Relaxed structures from a DFT study of these cases:
- a 2-atom Sb cluster on Co(0001)
- a single Sb adatom on Co(0001)
- a 3-atom Sb cluster on Co(0001)
- a 4-atom Sb cluster on Co(0001)

They can include metastable forms and reference structures, such as a clean host or a free molecule. Learned potentials proposed many of the starting structures, and made any amorphous part.

A slab (Co64Sb4, net moment 115.3 μB), relaxed in r2SCAN+rVV10 with the first 32 atoms held:
68
Lattice="9.8556 0 0 4.9278 8.5352 0 0 0 24.5" pbc="T T F"
Co 0 0 2
Co 2.464 0 2
Co 4.928 0 2
Co 7.392 0 2
Co 1.232 2.134 2
Co 3.695 2.134 2
Co 6.16 2.134 2
Co 8.623 2.134 2
Co 2.464 4.268 2
Co 4.928 4.268 2
Co 7.392 4.268 2
Co 9.855 4.268 2
Co 3.695 6.402 2
Co 6.16 6.402 2
Co 8.623 6.402 2
Co 11.087 6.402 2
Co 2.464 1.422 4.003
Co 4.928 1.422 4.003
Co 7.392 1.422 4.003
Co 9.855 1.422 4.003
Co 3.695 3.556 4.003
Co 6.16 3.556 4.003
Co 8.623 3.556 4.003
Co 11.087 3.556 4.003
Co 4.928 5.691 4.003
Co 7.392 5.691 4.003
Co 9.855 5.691 4.003
Co 12.32 5.691 4.003
Co 6.16 7.824 4.003
Co 8.623 7.824 4.003
Co 11.087 7.824 4.003
Co 13.552 7.824 4.003
Co 1.246 2.132 6.038
Co 8.61 2.132 6.037
Co 2.473 4.257 6.037
Co 7.383 4.257 6.038
Co 9.856 4.268 6.046
Co 8.629 6.414 6.038
Co 11.083 6.415 6.038
Co 4.928 0.005 6.074
Co 3.701 2.131 6.073
Co 6.155 2.132 6.073
Co 4.928 4.283 6.09
Co 3.711 6.412 6.107
Co 6.144 6.41 6.107
Co 4.929 8.517 6.107
Co 7.379 8.527 6.09
Co 12.333 8.528 6.09
Co 9.855 1.496 7.928
Co 7.455 5.655 7.928
Co 12.258 5.652 7.928
Co 2.459 1.422 7.996
Co 4.928 1.423 7.998
Co 7.397 1.424 7.994
Co 3.693 3.56 7.994
Co 6.162 3.562 7.996
Co 8.623 3.557 7.958
Co 11.088 3.555 7.958
Co 9.857 5.691 7.958
Co 8.623 7.819 7.995
Co 11.092 7.82 7.996
Co 13.535 7.838 8.15
Co 4.924 5.67 8.151
Co 6.18 7.832 8.151
Sb 9.872 0.472 10.182
Sb 6.56 6.15 10.181
Sb 13.129 6.188 10.182
Sb 4.93 7.109 12.355
